Simulation summary

InGaZnO₄ quenched into the amorphous state at 3 K ps⁻¹, O atom (bonded to 1 In, 1 Ga and 1 Zn; to 1 Ga and 2 Zn without the defect; 2.86 Å from the defect) at interstitial H (charge -1; as H on metal; nearest metals Zn at 1.7 Å, Ga at 1.8 Å, Ga at 3.0 Å, Zn at 3.3 Å and Ga at 3.3 Å) | HSE06 on r2SCAN geometries (remark: such values missed their lab check; a learned potential made the glass; usually not the lowest form at this charge; includes a lasting rearrangement of the glass; the sign means little, as η is near 1) | ¹⁷O quadrupole coupling C_Q (eQV_zz/h) 2.85 MHz